Calculated properties

[LDA] Cd3S2Se(11-20) surface [P-3m1, No. 164], 5.8 Å thick film: calculated Eg = 0.00 eV
[r²SCAN] PdRuGe2(100) surface [P21, No. 4], 9.7 Å thick film: WF = 4.43 eV
[rev-vdW-DF2] Sn3ZrS8 [C2/m, No. 12], antimony substitutional on sulfur (site 3 of 4), 12.5% Sb doping (remark: doubtful): M_tot per cell = 0.197 μB, highest spin magnetic moment among all atomic sites = 0.027 μB
[LDA] GaScS3 [P3m1, No. 156], two-dimensional crystal, 1-layer-thick film: E_form = -1.43 eV/atom
[MACE-MPA-0 (machine-learned potential)] Sr4As2O(100) surface [I4/mmm, No. 139], 7.3 Å thick film: surface energy γ = 0.63 J/m²
[PBE+D3(BJ)] AlPO4 [P21]: calculated min. direct gap = 5.439 eV
[PBEsol] AgTa3 [Pm-3n, No. 223] (remark: doubtful): electronic DOS in a window of about ±0.4 eV centered on the Fermi energy = 1.105 states/eV per atom
[r²SCAN] W4MoSi10 [Fmmm], Re substituting for W (site 1 of 2), 1 in 12: electronic DOS in a window of about ±0.4 eV centered on the Fermi energy = 0.106 states/eV per atom
[PBE] AgAlSSe [Cc]: volume per atom = 23.4 Å³/atom
[LDA+U] VZnLi2O4 [P-6m2, No. 187], neutral lithium vacancy, 32 atoms/cell: electronic DOS in a window of about ±0.4 eV centered on the Fermi energy = 0.115 states/eV per atom
[PBEsol] TiMo [Cmmm], (010) surface, 13.8 Å film: electronic DOS in a window of about ±0.2 eV centered on the Fermi energy = 1.127 states/eV per atom
[HSE06] TaIrTe4, Nb substituting for Ta in a sheet, 16.7% Nb (remark: doubtful: the k-mesh, or the interpolation on it, may be too coarse): electron affinity = 4.45 eV
[HSE06@PBE] ordered Hf0.5Zr0.5O2(100) surface [Pmmn, No. 59], 5.4 Å thick film: ionisation energy = 5.84 eV
[PBEsol] HfTaN2 [P-6m2], Se substituting for N, 1 in 18: substitution energy E_sub = 5.83 eV
[LDA] SnBiSbTe4 [R3m], sheet, 1 layer (remark: doubtful): ionisation energy = 4.50 eV
[PBE+D3(BJ)] MoSTe [Cm, No. 8], two-dimensional crystal, 3 monolayers: energy of cleavage = 0.54 J/m²